Relaxed structures from a DFT study of interstitial O near the interface of amorphous ZrO2 on amorphous Al2O3

They can include metastable forms and reference structures, such as a clean host or a free molecule. Learned potentials proposed many of the starting structures, and made any amorphous part.

A periodic cell (Al52O159Zr40, charge -2), relaxed in HSE06:
251
Lattice="11 0 0 0 11 0 0 0 23.5601" pbc="T T T"
Al 3.291 7.142 0.089
O 0.724 4.515 0.154
Zr 0.037 6.562 0.187
Zr 4.66 2.252 0.426
Zr 1.101 9.467 0.392
O 9.623 3.095 0.511
O 3.758 5.422 0.548
O 7.101 7.247 0.544
O 2.291 0.147 0.581
Zr 8.136 1.786 0.768
Zr 8.025 8.93 1.044
Zr 4.466 9.991 1.049
O 10.08 8.283 1.063
O 1.673 7.566 1.254
O 4.376 7.773 1.437
O 8.591 10.937 1.355
O 7.424 4.999 1.618
O 0.867 1.966 1.678
O 6.298 9.824 1.743
Zr 5.352 5.807 1.909
O 4.319 1.07 1.986
O 5.001 3.672 2.005
O 10.232 5.862 2.116
Zr 10.998 3.836 2.174
O 0.734 9.823 2.382
O 6.914 1.612 2.451
O 3.302 9.864 2.7
Zr 2.074 0.604 2.771
O 1.589 4.347 3.116
Zr 10.606 8.102 3.081
O 8.47 8.968 3.113
Zr 2.972 7.935 3.284
Zr 8.265 5.364 3.433
O 3.917 6.136 3.379
O 6.638 6.71 3.394
Zr 7.384 10.829 3.432
Zr 5.185 2.375 3.575
O 9.481 3.617 3.569
O 1.229 7.142 3.905
O 9.08 0.732 4.143
O 3.277 1.614 4.101
O 6.948 3.934 4.224
O 9.373 6.979 4.394
O 0.983 0.732 4.476
O 6.056 9.584 4.467
Zr 2.702 4.96 4.634
O 4.435 3.888 4.725
O 6.565 1.382 4.927
Zr 7.441 8.001 4.895
Zr 8.354 2.495 4.993
O 10.864 8.978 4.994
O 3.46 8.41 5.171
Zr 10.373 10.86 5.542
O 1.823 3.401 5.66
O 7.515 6.012 5.717
O 8.459 9.706 5.678
Zr 2.331 1.407 5.983
Zr 5.86 4.743 6.025
O 1.625 5.944 6.141
Zr 10.91 7.157 6.077
Zr 4.764 9.508 6.21
O 4.161 0.474 6.264
O 9.957 1.914 6.275
O 10.227 5.187 6.275
O 4.186 5.924 6.426
O 7.734 3.495 6.675
O 6.499 8.387 6.677
O 1.249 10.896 6.79
Zr 0.767 4.163 7.229
O 4.906 3.329 7.263
O 1.099 8.101 7.461
Zr 8.534 5.238 7.553
Zr 2.931 6.95 7.624
Zr 7.763 9.818 7.602
O 9.875 10.517 7.606
Zr 5.636 1.484 7.701
O 9.427 7.245 7.685
O 7.706 0.911 7.769
O 1.571 2.365 7.906
O 6.469 5.328 7.992
O 3.739 8.779 7.985
O 5.77 10.4 7.968
Zr 9.524 1.689 8.291
O 10.045 3.755 8.38
O 1.602 5.479 8.544
Zr 0.7 9.886 8.468
O 3.901 1.043 8.792
Zr 5.127 4.381 9.147
O 6.04 2.529 9.396
O 4.022 6.162 9.421
O 8.302 9.259 9.448
O 10.977 0.795 9.518
O 8.599 5.526 9.602
Zr 4.3 10.2 9.702
Zr 2.204 1.794 9.798
O 2.134 10.447 9.791
O 3.217 3.646 9.93
Zr 9.403 7.445 9.906
O 10.998 8.757 10.049
O 8.955 2.289 10.17
O 5.657 8.588 10.192
Zr 2.055 5.356 10.509
O 2.244 7.384 10.555
O 5.87 0.12 10.693
O 0.743 3.751 10.671
Zr 9.626 4.132 10.76
O 10.669 6.15 11.023
O 5.636 4.335 11.114
Zr 4.388 7.39 11.14
Zr 7.22 9.677 11.188
O 3.633 1.292 11.309
Zr 5.463 2.189 11.353
Zr 10.208 0.863 11.477
O 8.221 7.741 11.481
O 3.598 9.235 11.495
Zr 1.489 8.995 11.627
O 1.288 1.478 11.737
O 8.386 0.152 11.947
O 3.334 5.744 12.248
O 10.177 2.683 12.345
O 10.961 10.141 12.324
Al 0.855 3.203 12.415
O 5.824 6.636 12.413
O 9.096 4.895 12.635
O 6.777 1.923 12.797
Al 5.162 4.902 12.841
Al 2.765 1.217 12.887
Al 10.448 6.241 12.87
O 0.935 7.476 13.015
O 4.689 3.114 13.126
Al 7.377 7.351 13.091
O 6.851 9.119 13.119
O 0.816 4.919 13.177
O 2.095 10.438 13.437
Al 8.14 1.138 13.609
O 2.094 2.821 13.602
Al 2.368 6.55 13.658
O 4.261 0.592 13.752
O 9.846 0.661 13.94
O 8.994 6.994 13.917
O 6.647 4.542 14.037
O 3.455 8.021 14.037
Al 0.34 10.634 14.122
Al 5.551 1.745 14.173
Al 8.354 4.335 14.183
Al 3.602 9.989 14.392
O 4.51 5.57 14.544
O 8.633 2.659 14.557
O 6.905 0.421 14.719
Al 6.765 9.645 14.828
Al 1.583 4.05 14.869
O 6.651 7.343 14.911
Al 4.821 7.334 15.025
Al 10.258 2.055 15.126
O 0.872 1.13 15.153
O 2.04 5.785 15.255
Al 5.51 4.409 15.396
O 5.07 9.402 15.381
O 10.847 9.581 15.442
O 10.879 3.791 15.456
O 5.322 2.65 15.731
Al 8.365 7.267 15.72
O 8.206 9.171 15.781
O 8.524 5.13 15.874
O 3.135 10.82 15.941
Al 2.23 1.319 16.229
O 2.44 3.158 16.189
O 10.062 7.013 16.395
O 9.709 1.171 16.56
Al 10.323 5.165 16.588
Al 9.307 10.368 16.556
O 4.25 7.128 16.719
Al 0.081 8.402 16.723
Al 2.41 6.231 16.984
O 5.893 4.888 17.082
Al 4.354 10.215 17.136
O 1.662 7.872 17.367
Al 5.615 2.241 17.454
Al 7.69 4.856 17.507
O 0.822 5.434 17.518
O 7.464 6.955 17.532
O 7.304 2.868 17.631
O 5.398 0.546 17.765
Al 8.563 1.657 17.759
Al 5.676 7.426 17.778
O 10.336 9.637 17.837
O 8.023 10.989 17.796
O 2.539 1.51 17.94
Al 2.57 3.348 17.976
O 5.547 9.147 17.982
O 9.622 4.439 18.119
O 3.236 5.098 18.132
O 2.997 10.025 18.378
O 4.473 3.084 18.62
Al 4.954 4.9 18.656
Al 6.714 10.293 18.729
Al 2.147 8.625 18.89
O 1.174 3.486 19.141
Al 0.193 4.998 19.188
O 9.201 2.039 19.333
O 7.633 5.13 19.293
O 5.361 6.55 19.269
Al 2.698 0.467 19.434
Al 7.994 7.008 19.398
Al 10.689 10.339 19.419
O 7.55 8.879 19.566
O 0.865 0.594 19.727
O 9.705 6.96 19.686
Al 8.804 3.827 19.753
O 0.71 8.973 19.863
O 1.109 6.212 20.175
O 3.055 7.883 20.172
O 6.676 0.383 20.272
Al 0.987 2.256 20.393
O 2.742 1.961 20.479
O 5.31 4.44 20.468
Al 3.955 3.192 20.594
Al 0.009 7.544 20.619
O 9.447 10.747 20.572
Al 8.244 1.241 20.667
O 10.242 4.227 20.741
O 3.745 10.601 20.744
O 7.78 2.997 20.973
Al 2.692 6.283 21.008
Al 5.75 6.106 21.13
O 7.254 7.031 21.131
Al 7.235 8.771 21.296
Al 5.261 0.267 21.445
O 2.958 4.502 21.358
Al 3.968 8.848 21.388
O 5.049 2.223 21.61
O 5.647 9.371 21.712
Al 6.372 3.471 21.814
O 4.334 6.939 21.92
O 0.455 2.405 22.106
O 0.074 8.056 22.33
Al 9.5 10.624 22.324
O 8.455 1.025 22.449
O 6.441 5.089 22.538
Al 10.347 3.859 22.55
O 8.357 9.3 22.571
O 1.956 6.345 22.664
O 9.416 5.508 22.967
O 3.118 8.927 23.049
Al 2.493 4.549 23.129
O 0.035 10.942 23.079
O 5.069 0.355 23.228
Al 1.269 1.549 23.511
O 6.583 2.726 23.475
O 2.776 2.78 23.461
Al 7.745 5.71 23.542

A periodic cell (Al52O158Zr40), relaxed in r2SCAN:
250
Lattice="11 0 0 0 11 0 0 0 23.5601" pbc="T T T"
O 0.703 4.491 0.136
Al 3.305 7.112 0.07
Zr 0.031 6.541 0.17
Zr 4.622 2.241 0.437
Zr 1.105 9.444 0.365
O 9.594 3.083 0.499
O 3.75 5.385 0.543
O 2.298 0.132 0.564
O 7.068 7.204 0.553
Zr 8.113 1.781 0.802
O 10.076 8.275 1.039
Zr 8.017 8.886 1.02
Zr 4.468 9.971 1.037
O 1.656 7.54 1.276
O 4.371 7.755 1.423
O 8.578 10.926 1.411
O 7.434 4.955 1.612
O 0.831 1.93 1.653
O 6.303 9.791 1.737
Zr 5.357 5.789 1.897
O 4.338 1.052 1.998
O 4.994 3.66 2.037
O 10.211 5.854 2.12
Zr 10.985 3.793 2.161
O 0.742 9.801 2.379
O 6.948 1.611 2.6
O 3.315 9.857 2.71
Zr 2.06 0.586 2.755
O 1.61 4.318 3.059
Zr 10.619 8.065 3.055
O 8.486 8.927 3.1
Zr 2.959 7.925 3.266
Zr 8.289 5.348 3.415
O 3.927 6.136 3.381
O 6.64 6.7 3.402
Zr 7.438 10.765 3.409
Zr 5.17 2.377 3.62
O 9.483 3.597 3.583
O 1.231 7.072 3.925
O 3.263 1.611 4.097
O 9.038 0.753 4.221
O 6.949 3.959 4.261
O 0.947 0.762 4.448
O 9.377 6.968 4.411
O 6.045 9.615 4.452
Zr 2.659 4.981 4.598
O 4.397 3.893 4.761
Zr 7.44 7.96 4.903
O 10.889 8.983 4.963
Zr 8.333 2.522 5.058
O 6.451 1.521 5.225
O 3.421 8.421 5.182
Zr 10.389 10.855 5.536
O 1.768 3.419 5.646
O 8.466 9.679 5.661
O 7.512 6.021 5.768
Zr 2.308 1.441 5.962
Zr 5.819 4.788 6.043
Zr 10.91 7.166 6.064
Zr 4.763 9.543 6.14
O 1.611 5.942 6.156
O 4.128 0.513 6.303
O 10.003 1.986 6.314
O 10.191 5.191 6.303
O 4.186 5.993 6.394
O 6.472 8.388 6.674
O 7.689 3.485 6.776
O 1.275 10.896 6.759
Zr 0.743 4.174 7.235
O 4.848 3.397 7.329
Zr 5.744 1.558 7.509
O 1.096 8.132 7.451
Zr 8.495 5.258 7.596
Zr 2.922 6.974 7.603
Zr 7.785 9.796 7.587
O 9.904 10.518 7.588
O 9.398 7.293 7.699
O 7.763 0.9 7.757
O 1.567 2.365 7.936
O 5.796 10.462 7.9
O 6.431 5.386 8.037
O 3.741 8.825 7.976
Zr 9.543 1.711 8.311
O 10.045 3.792 8.454
Zr 0.727 9.935 8.456
O 1.558 5.545 8.552
O 4.026 1.149 8.882
Zr 5.139 4.365 9.195
O 6.212 2.59 9.342
O 4.042 6.202 9.422
O 8.385 9.325 9.463
Zr 4.315 10.196 9.523
O 10.949 0.794 9.561
O 8.586 5.561 9.654
Zr 2.272 1.86 9.801
O 3.213 3.738 9.831
O 2.191 10.554 9.757
Zr 9.473 7.477 9.873
O 0.062 8.78 10.047
O 5.733 8.597 10.133
O 8.956 2.321 10.241
Zr 2.066 5.405 10.49
O 5.886 0.071 10.631
O 2.273 7.447 10.563
O 0.809 3.735 10.666
Zr 9.676 4.163 10.746
O 10.733 6.155 11.008
Zr 4.394 7.484 11.087
Zr 5.661 2.006 11.216
Zr 7.274 9.674 11.161
O 5.471 4.14 11.347
O 3.641 9.334 11.44
Zr 10.189 0.925 11.515
O 3.741 1.614 11.477
O 8.319 7.79 11.481
Zr 1.503 9.047 11.623
O 1.333 1.47 11.77
O 8.247 0.344 11.952
O 3.415 5.808 12.25
O 5.933 6.729 12.327
O 10.901 10.155 12.304
O 10.275 2.735 12.428
Al 0.96 3.236 12.409
O 9.091 4.934 12.631
Al 5.234 5.176 12.813
Al 2.748 1.209 12.924
Al 10.46 6.283 12.859
O 6.476 1.954 13.044
O 0.921 7.524 13.01
O 0.9 4.982 13.148
Al 7.469 7.412 13.059
O 6.927 9.16 13.116
O 2.074 10.405 13.406
Al 8.071 1.143 13.624
O 2.299 2.935 13.556
Al 2.323 6.539 13.631
O 4.193 0.581 13.85
O 9.787 0.646 13.935
O 6.572 4.485 13.948
O 9.023 7.027 13.925
O 3.434 8.013 14.03
Al 8.314 4.342 14.137
Al 0.3 10.623 14.088
Al 3.528 9.92 14.416
Al 5.607 1.364 14.472
O 8.579 2.662 14.52
O 4.538 5.567 14.52
O 6.977 0.288 14.82
Al 1.623 4.059 14.879
O 6.643 7.394 14.884
Al 6.791 9.482 14.875
O 0.9 1.176 15.014
Al 4.795 7.359 15.049
Al 10.242 2.072 15.059
O 2.075 5.787 15.257
O 10.882 3.802 15.386
Al 5.528 4.398 15.395
O 5.049 9.386 15.37
O 10.859 9.593 15.437
O 5.277 2.628 15.686
Al 8.383 7.229 15.744
O 8.476 5.138 15.815
O 8.243 9.109 15.831
O 3.046 10.738 15.961
Al 2.183 1.281 16.226
O 2.426 3.129 16.188
O 10.082 6.984 16.384
O 9.744 1.189 16.529
Al 9.321 10.368 16.547
Al 10.327 5.145 16.558
O 4.258 7.116 16.729
Al 0.085 8.394 16.715
Al 2.398 6.217 17
O 5.883 4.85 17.073
Al 4.317 10.191 17.156
O 1.663 7.859 17.365
Al 5.594 2.247 17.461
Al 7.697 4.819 17.496
O 0.815 5.404 17.501
O 7.459 6.922 17.518
O 7.295 2.845 17.576
O 5.38 0.545 17.662
Al 8.586 1.662 17.738
Al 5.677 7.422 17.799
O 10.34 9.627 17.83
O 8.038 10.992 17.772
O 2.51 1.48 17.933
Al 2.545 3.325 17.982
O 5.555 9.146 17.98
O 9.578 4.412 18.057
O 3.23 5.079 18.134
O 2.994 10.006 18.404
O 4.459 3.061 18.619
Al 4.946 4.883 18.666
Al 6.75 10.268 18.718
Al 2.136 8.604 18.898
O 1.136 3.471 19.122
Al 0.17 5.003 19.181
O 9.182 2.038 19.33
O 7.615 5.098 19.284
O 5.361 6.536 19.275
Al 8.004 6.969 19.391
Al 10.676 10.322 19.42
Al 2.678 0.451 19.451
O 9.727 6.888 19.637
O 7.578 8.85 19.552
O 0.846 0.577 19.729
Al 8.788 3.812 19.76
O 0.696 8.954 19.863
O 6.666 0.378 20.236
O 1.119 6.199 20.157
O 3.062 7.864 20.165
Al 0.958 2.246 20.381
O 2.719 1.957 20.472
O 5.304 4.419 20.467
Al 3.945 3.172 20.602
Al 0.003 7.515 20.603
O 9.427 10.742 20.566
Al 8.232 1.231 20.675
O 10.229 4.235 20.719
O 3.734 10.595 20.756
O 7.786 2.987 21.006
Al 2.692 6.264 21
Al 5.749 6.085 21.138
O 7.267 7 21.126
Al 7.239 8.743 21.285
Al 5.261 0.258 21.44
O 2.947 4.483 21.354
Al 3.967 8.837 21.38
O 5.047 2.199 21.604
O 5.653 9.356 21.696
Al 6.36 3.447 21.832
O 4.338 6.921 21.926
O 0.412 2.386 22.087
O 0.062 8.04 22.308
Al 9.491 10.612 22.318
O 8.419 0.992 22.471
Al 10.323 3.844 22.531
O 6.42 5.067 22.549
O 8.362 9.272 22.561
O 1.953 6.332 22.659
O 9.4 5.492 22.948
O 3.107 8.9 23.037
Al 2.472 4.526 23.123
O 0.027 10.938 23.073
O 5.085 0.343 23.227
O 2.737 2.753 23.447
Al 1.24 1.516 23.482
O 6.559 2.714 23.509
Al 7.738 5.677 23.538

A periodic cell (Al104O317Zr80, charge +2), relaxed in HSE06:
501
Lattice="11 11 0 -11 11 0 0 0 23.5601" pbc="T T T"
O 0.715 4.504 0.123
O 0.719 15.511 0.13
Zr 0.012 6.524 0.221
Zr 0.006 17.53 0.207
Zr 1.127 9.468 0.3
Zr 1.133 20.48 0.286
Zr -6.37 13.237 0.434
Zr 4.619 13.225 0.442
O -1.398 3.057 0.519
O 3.887 5.364 0.504
O -4.058 7.163 0.529
O 6.921 7.163 0.53
O -8.686 11.15 0.485
O 2.321 11.131 0.53
O -1.387 14.064 0.535
O 3.873 16.361 0.495
Zr -2.896 12.781 0.784
Zr 8.093 12.775 0.773
O -1.182 8.097 1.035
Zr -3.098 8.848 1.012
Zr 7.892 8.845 1.009
Zr -6.586 10.003 1.03
O -1.205 19.08 1.037
Zr 4.393 10.002 1.072
O -6.695 7.729 1.446
O -2.508 10.899 1.355
O 8.473 10.9 1.368
O 1.306 18.668 1.441
O 1.318 7.668 1.451
O 4.281 7.738 1.48
O 0.856 1.918 1.631
O -3.565 4.937 1.584
O 0.869 12.921 1.648
O -3.562 15.943 1.585
O -4.788 9.764 1.77
O 6.201 9.762 1.774
Zr -5.596 5.736 1.921
Zr 5.414 5.727 1.929
O -6.697 12.013 1.98
O 4.289 12.017 2.007
O 4.994 14.616 2.044
O -0.816 5.684 2.08
O -6 14.608 2.051
O -0.809 16.693 2.086
Zr -0.019 3.759 2.161
O 0.564 9.983 2.23
Zr 0 14.769 2.17
O 0.547 20.981 2.21
O -4.069 12.591 2.543
O -7.856 9.8 2.618
O 6.921 12.601 2.552
O 3.176 9.796 2.737
Zr -8.992 11.578 2.737
Zr 2.026 11.59 2.765
Zr -0.361 8.242 2.918
Zr -0.36 19.22 2.912
O 1.647 4.282 3.01
O -2.539 8.976 3.082
O 8.447 8.979 3.083
O 1.637 15.295 3.057
Zr 2.991 18.865 3.249
Zr 2.987 7.85 3.304
Zr -2.647 5.336 3.355
O 3.94 6.067 3.39
O -4.299 6.675 3.363
Zr -3.579 10.767 3.366
Zr 7.41 10.774 3.355
Zr -2.626 16.346 3.357
O 3.945 17.079 3.378
O -4.3 17.673 3.366
O -1.472 3.572 3.623
Zr -5.813 13.276 3.594
Zr 5.177 13.328 3.612
O -1.46 14.579 3.623
O 1.189 7.144 3.916
O 1.209 18.111 3.92
O -7.722 12.537 4.102
O 3.265 12.599 4.117
O -1.975 11.685 4.231
O -3.978 14.936 4.199
O 7.006 14.944 4.218
O -1.553 6.987 4.301
O 8.989 11.69 4.272
O -1.538 17.996 4.298
Zr 2.761 4.766 4.538
O -4.879 9.613 4.476
O 6.09 9.617 4.474
O -10.036 11.718 4.459
O 0.982 11.719 4.493
Zr 2.74 15.842 4.579
O -6.507 14.786 4.737
O 4.474 14.852 4.746
O -0.047 9.062 4.834
O -0.031 20.069 4.817
Zr -3.49 7.953 4.857
Zr 7.518 7.951 4.861
Zr -2.633 13.494 5.035
O -7.492 8.391 5.089
Zr 8.349 13.514 5.056
O -4.508 12.495 5.158
O 6.454 12.527 5.187
O 3.472 8.236 5.266
Zr -0.624 10.831 5.548
Zr 10.385 10.833 5.544
O 1.747 3.305 5.603
O -3.427 6.019 5.723
Zr 0.124 7.155 5.739
O -2.434 9.543 5.733
O 8.574 9.522 5.739
O 1.776 14.36 5.661
O -3.398 17.016 5.698
Zr 0.177 18.18 5.745
O 1.714 5.831 5.981
Zr -8.651 12.349 5.963
Zr 2.339 12.389 5.981
Zr -5.022 15.678 5.951
Zr 5.915 15.735 6.003
Zr -6.165 9.436 6.149
Zr 4.84 9.457 6.141
O 1.754 16.883 6.074
O -0.928 1.984 6.299
O -6.801 11.402 6.314
O 4.18 11.406 6.278
O -0.967 12.927 6.286
O -0.741 5.407 6.431
O 4.275 5.807 6.387
O -0.71 16.469 6.47
O 4.266 16.898 6.488
O -4.5 8.294 6.619
O 6.482 8.3 6.614
O -3.205 3.542 6.706
O -3.179 14.562 6.681
O -9.682 10.837 6.773
O 1.341 10.839 6.813
Zr 0.705 4.094 7.147
O -5.978 14.233 7.199
O 4.952 14.24 7.208
Zr 0.758 15.168 7.235
O 1.074 8.039 7.315
Zr 2.995 6.903 7.362
Zr 5.805 12.383 7.419
O 1.085 19.05 7.353
Zr -5.198 12.348 7.491
Zr -2.503 5.366 7.575
O -1.034 10.431 7.593
O 9.968 10.455 7.594
O 7.82 11.782 7.609
Zr -2.471 16.378 7.577
Zr 2.957 17.872 7.638
Zr -3.101 9.521 7.652
Zr 7.887 9.532 7.651
O -3.18 11.78 7.671
O 1.636 2.341 7.902
O -2.011 7.523 7.91
O -7.225 8.722 7.939
O 5.848 10.322 7.92
O 1.569 13.345 7.927
O -2.071 18.558 7.936
O -4.542 5.282 7.995
O 3.752 8.703 7.969
O -5.118 10.29 7.958
O -4.528 16.335 7.959
Zr -1.437 1.595 8.261
Zr -1.429 12.611 8.264
O -0.948 3.745 8.425
O 1.619 5.492 8.409
Zr 0.75 9.825 8.421
O -0.96 14.77 8.408
Zr 0.757 20.815 8.428
O 1.633 16.461 8.502
O -6.936 11.969 8.917
O 3.959 11.966 8.862
Zr -5.79 15.214 8.985
Zr 5.139 15.195 9.032
O 6.174 13.367 9.249
O -4.783 13.43 9.278
O 4.073 6.107 9.377
O 4.146 17.051 9.447
O 0.068 0.753 9.514
Zr -6.64 10.018 9.53
Zr 4.334 10.055 9.492
O 0.011 11.705 9.524
O 3.336 3.56 9.639
O -2.406 5.587 9.599
O -2.482 9.453 9.642
O 8.502 9.548 9.64
O -2.389 16.596 9.611
O 3.24 14.633 9.739
O -8.775 10.421 9.766
O 2.184 10.384 9.845
Zr -8.765 12.663 9.752
Zr 2.277 12.779 9.759
Zr -1.553 7.466 9.972
Zr -1.579 18.529 9.976
O 0.101 19.686 10.03
O -2.007 2.159 10.135
O 5.938 8.509 10.057
O 0.253 8.553 10.056
O -1.991 13.22 10.129
Zr 2.212 5.099 10.218
O -5.173 8.515 10.183
O 2.325 18.399 10.294
Zr 2.216 16.344 10.458
O 0.932 3.637 10.598
Zr -1.43 4.08 10.637
Zr -1.371 15.126 10.636
O 5.776 10.935 10.745
O 0.833 14.832 10.665
O -5.189 10.974 10.752
O 2.154 7.062 10.948
Zr 4.764 7.272 10.934
O -0.456 5.996 11.13
Zr -6.49 7.287 11.095
Zr -5.444 12.905 11.124
Zr 5.647 12.896 11.146
O 5.594 15.029 11.08
O -5.464 15.111 11.097
Zr -3.694 9.675 11.232
Zr 7.341 9.75 11.246
O -0.437 17.126 11.151
O 3.715 8.978 11.264
O -7.322 9.118 11.438
O -7.358 12.642 11.441
O 3.722 12.639 11.439
Zr -0.777 0.897 11.475
Zr -0.818 11.939 11.453
O -2.569 7.863 11.621
Zr 1.543 9.094 11.603
O -2.604 18.928 11.628
Zr 1.568 19.934 11.571
O 1.301 12.515 11.724
O 1.272 1.415 11.769
O 2.967 6.379 11.954
O -2.766 11.399 11.953
O 8.216 11.441 11.986
O -2.792 4.432 12.146
O -4.836 6.546 12.227
O 6.207 6.548 12.197
O -2.764 15.468 12.197
O 3.266 16.921 12.198
O -0.767 2.828 12.26
Al -4.502 4.808 12.318
O -0.038 10.17 12.277
O -0.806 13.795 12.274
Al -4.48 15.79 12.334
O -0.049 21.114 12.278
Al 0.94 3.211 12.378
Al 0.892 14.25 12.372
Al -0.243 6.274 12.867
Al -8.283 12.191 12.918
Al 2.741 12.309 12.898
Al -0.235 17.32 12.902
O -4.566 13.12 12.953
O 6.481 13.159 12.972
O 1.148 18.479 13.021
Al -3.455 7.34 13.122
O 0.938 7.618 13.124
Al -3.452 18.392 13.138
O 0.895 4.892 13.172
O -4.02 9.094 13.175
O 6.933 9.137 13.182
O 0.667 15.831 13.261
O -8.892 10.448 13.434
O 2.123 10.549 13.37
Al -2.886 12.354 13.53
O 2.219 13.955 13.549
O 2.214 2.845 13.563
Al 8.141 12.398 13.563
O -1.902 6.289 13.688
O -1.924 17.373 13.723
Al 2.425 6.864 13.844
O -6.739 11.585 13.753
O 4.247 11.716 13.816
O -1.164 11.793 13.845
O 9.875 11.81 13.821
Al 2.759 17.581 13.807
O -4.388 4.611 14.085
O 4.131 6.084 14.125
O -7.429 8.178 14.135
O 3.435 8.334 14.145
Al -10.678 10.676 14.062
Al 0.312 10.725 14.072
O -4.422 15.637 14.108
Al -2.6 4.571 14.165
Al -2.605 15.575 14.162
Al -7.399 10.001 14.441
Al 3.579 10.124 14.443
Al -5.365 12.415 14.39
Al 5.636 12.568 14.417
O -2.306 2.858 14.485
O -2.376 13.836 14.473
O 3.939 4.765 14.662
O -3.943 11.407 14.696
O 7.036 11.499 14.741
O 4.39 16.841 14.656
Al 1.715 4.16 14.834
Al 6.846 9.73 14.845
O -4.213 7.335 14.913
O 6.712 7.313 14.872
Al -4.124 9.631 14.854
Al 1.506 15.115 14.863
O 0.876 1.16 15.119
Al -0.704 2.161 15.096
Al 4.862 7.624 15.082
O 0.86 12.23 15.075
Al -0.785 13.148 15.094
Al -6.091 7.513 15.18
O 1.865 5.985 15.314
Al 5.392 15.599 15.346
O 1.956 16.846 15.267
O -0.073 3.88 15.441
O -5.804 9.476 15.446
O 5.161 9.519 15.387
O -0.163 9.671 15.406
Al -5.539 15.304 15.406
O -0.22 20.635 15.387
O -0.185 14.848 15.512
O 5.22 13.784 15.635
O -5.684 13.55 15.707
O 8.203 9.162 15.815
O -2.75 9.159 15.856
O -2.555 5.219 15.974
O -7.835 10.854 15.969
O 3.092 10.88 15.976
O -2.583 16.203 15.974
Al -2.813 18.28 16.036
Al -2.768 7.285 16.082
O 2.405 3.18 16.201
Al -8.798 12.344 16.241
Al 2.159 12.385 16.241
O 2.365 14.214 16.188
O -0.995 7.083 16.376
O -1.038 18.078 16.378
Al 9.306 10.421 16.531
O -1.345 12.227 16.5
O 9.641 12.229 16.471
Al -0.72 5.184 16.605
Al -1.679 10.423 16.564
Al -0.766 16.203 16.632
O 4.34 7.191 16.698
Al 0.065 8.465 16.687
Al 0.03 19.455 16.686
O -6.718 7.303 16.83
Al 2.244 6.263 17.044
Al 2.27 17.263 17.004
O -5.15 15.815 17.07
O 5.842 15.894 17.08
Al -6.676 10.262 17.24
Al 4.283 10.343 17.235
O 1.604 18.927 17.348
O 1.635 7.941 17.384
Al 5.516 13.375 17.401
Al -3.359 4.7 17.527
Al -5.446 13.27 17.495
Al -3.362 15.68 17.542
O 0.699 5.531 17.607
O 5.349 11.68 17.64
O -3.733 13.835 17.641
O 7.245 13.863 17.569
O 0.699 16.53 17.572
O -3.657 18.09 17.622
O -3.638 7.091 17.653
Al 8.525 12.672 17.727
O -0.64 9.698 17.825
O -2.968 11.004 17.807
O 7.995 11.001 17.755
O -5.613 11.59 17.777
Al -2.431 12.669 17.78
O -0.67 20.701 17.809
Al 5.593 7.544 17.892
O 2.445 12.553 17.949
Al 2.514 3.367 17.988
Al -5.393 7.542 17.96
O -8.526 12.526 17.952
Al 2.498 14.395 17.985
O -1.443 4.369 18.102
O 3.164 5.15 18.099
O 5.461 9.266 18.092
O -1.454 15.385 18.122
O 3.158 16.166 18.101
O -5.512 9.242 18.174
O -8.073 10.059 18.41
O 2.924 10.088 18.423
Al 4.869 4.928 18.629
O -6.615 14.116 18.596
O 4.37 14.142 18.583
Al 4.865 15.943 18.64
Al -4.247 10.322 18.795
Al 6.754 10.302 18.768
Al 2.082 8.678 18.927
Al 2.082 19.649 18.897
O 1.128 3.541 19.144
O 1.114 14.554 19.142
Al 0.113 16.063 19.246
O -1.86 2.02 19.313
O -3.398 5.121 19.284
Al 0.11 5.05 19.259
O -5.712 6.545 19.339
O 5.279 6.557 19.289
O -3.411 16.131 19.285
Al -2.993 6.989 19.436
Al -0.357 10.369 19.442
O -1.806 13.036 19.355
Al -3.011 17.993 19.413
Al -0.356 21.37 19.422
Al -8.368 11.503 19.462
Al 2.613 11.528 19.47
O -3.395 8.892 19.595
O 7.577 8.887 19.569
O -1.271 6.862 19.683
O -10.194 11.626 19.743
O -1.286 17.874 19.667
Al -2.226 3.804 19.763
O 0.798 11.635 19.75
Al -2.222 14.822 19.784
O 0.637 8.987 19.894
O 0.634 19.98 19.862
O 2.997 7.915 20.2
O 2.997 18.909 20.188
O 1.073 6.212 20.288
O -4.333 11.411 20.291
O 6.638 11.402 20.253
O 1.068 17.223 20.267
Al 0.925 2.302 20.386
Al 0.903 13.318 20.389
O -5.731 15.423 20.431
O 5.279 15.406 20.444
O -8.317 13.001 20.488
O 2.669 13.019 20.485
O -1.596 10.746 20.602
O 9.391 10.739 20.576
Al -7.099 14.218 20.621
Al 3.903 14.217 20.619
Al -0.036 18.558 20.646
O -0.792 4.195 20.743
Al -0.027 7.551 20.663
Al -2.76 12.243 20.698
Al 8.215 12.233 20.675
O -7.299 10.644 20.762
O 3.678 10.652 20.776
O -0.786 15.214 20.756
O -3.247 13.985 20.981
O 7.756 13.976 20.984
Al 2.657 17.311 21.046
Al -5.236 6.058 21.105
Al 5.755 6.068 21.088
Al 2.661 6.31 21.059
O -3.75 7.023 21.13
O -3.762 18.031 21.11
Al -3.792 8.766 21.297
Al 7.197 8.77 21.281
Al -7.057 8.899 21.344
O 2.932 4.539 21.392
Al 3.932 8.908 21.361
Al -5.761 11.289 21.445
Al 5.225 11.287 21.448
O 2.929 15.541 21.381
O -5.999 13.228 21.621
O 4.996 13.211 21.617
O -5.38 9.382 21.669
O 5.613 9.39 21.652
Al -4.661 14.442 21.814
Al 6.336 14.433 21.81
O -6.632 6.935 21.879
O 4.367 6.939 21.883
O 0.415 2.397 22.104
O 0.412 13.401 22.114
Al 9.45 10.6 22.331
O 0.083 8.065 22.372
Al -1.54 10.611 22.357
O 0.068 19.066 22.357
O -4.555 5.05 22.494
O -2.561 12.028 22.48
O 8.411 12.005 22.466
O -4.556 16.061 22.482
Al -0.678 3.844 22.558
O -2.696 9.289 22.586
O 8.292 9.281 22.576
Al -0.676 14.846 22.571
O 2.027 6.4 22.799
O 2.02 17.403 22.782
O -1.606 5.488 22.947
O -7.852 8.887 23.044
O -1.614 16.488 22.953
O 0.007 21.912 23.038
O 3.149 8.888 23.062
O 0.025 10.928 23.055
Al 2.5 4.556 23.164
O -5.912 11.349 23.23
O 5.066 11.331 23.243
Al 2.496 15.551 23.154
Al 1.274 1.55 23.465
O 2.762 2.786 23.464
Al -3.276 5.678 23.514
Al 3.549 7.083 23.526
Al 1.263 12.532 23.478
O -4.447 13.715 23.492
O 6.539 13.701 23.491
O 2.757 13.775 23.459
Al -3.284 16.681 23.515
Al 3.546 18.08 23.508
